{"formula": "ABC-type thermal ALD of Ru on Ru(0001) (A = Ru(cod)(CO)3, B = HI, C = H2)", "case": "doses: 10 Pa for 2 s then 100 Pa for 10 s then 100 Pa for 10 s, with 5 s purges, cod: 1,5-cyclooctadiene", "xc": "a mean-field microkinetic model on optB88-vdW//rev-vdW-DF2 (worse than guessing on published processes)", "remark": "this model missed its lab check; the model has no sink for the precursor's carbon, so any that stays limits growth; no growth of Ru, with solid C favoured; that may be false, as this functional puts deposition too far uphill", "net growth per cycle (GPC) of Ru at 200 °C [atoms/nm²]": 0.00, "net growth per cycle (GPC) of Ru at 300 °C [atoms/nm²]": 0.00}